Crystal	Space group	Functional	Result
CoRh2Pt9	P4/mmm	r2SCAN	states at the Fermi level 1.30 per eV per atom
trigonal In2Nb3ZrC2	P3m1	r2SCAN	mean Bader basin volume (Zr) 14.2 Å³; mean Bader basin volume (Nb) 14.6 Å³; mean Bader basin volume (In) 24.3 Å³; mean Bader basin volume (C) 12.1 Å³
orthorhombic Co3Fe2Ti	Cmmm	r2SCAN	resistivity times mean free path along worst axis 21.3 ×10⁻¹⁶ Ω m²; spin polarisation of current 42 %
hexagonal ZnK3CsSb2	P6_3/mmc	HSE06	calculated least direct gap 1.72 eV; calculated band gap with spin-orbit coupling 1.56 eV; calculated least direct gap with spin-orbit coupling 1.56 eV
Ta2VTe6	C2/m	r²SCAN+rVV10	bulk modulus 31 GPa
trigonal Au3Rb9O2	P-3m1	HSE06	calculated band gap 0.0 eV
Pd2Al3	I4/mmm	r2SCAN	unscreened plasma energy of free electrons 6.10 eV; least unscreened plasma energy over polarisations 5.11 eV; lowest plasmon 18.43 eV; sunlight absorbed by an opaque piece 38 %; daylight through a 10 nm film 23 %; width of hyperbolic range 0.00 eV
HfGa	Cmcm	r2SCAN	mean Bader basin volume (Hf) 16.1 Å³; mean Bader basin volume (Ga) 20.9 Å³
hexagonal Hg2KO2I	P6_222	r²SCAN+rVV10	mean Bader charge (K) 0.85 e; mean Bader charge (Hg) 0.87 e; mean Bader charge (O) -1.00 e; mean Bader charge (I) -0.58 e
tetragonal ZnBi2O6	P4_2/mnm	r2SCAN	states at the Fermi level per eV per atom of its element (Bi 6s) 0.001; states at the Fermi level per eV per atom of its element (Bi 6p) 0.001; states at the Fermi level per eV per atom of its element (Zn 3d) 0.049; states at the Fermi level per eV per atom of its element (O 2p) 0.045
monoclinic PuHoRb2Te4	P2/m	r²SCAN+rVV10	net moment without 4f moments 0.00 μB per formula unit
K2Ag4S3	C2/m	r2SCAN	mean Bader basin volume (K) 21.0 Å³; mean Bader basin volume (Ag) 19.6 Å³; mean Bader basin volume (S) 28.6 Å³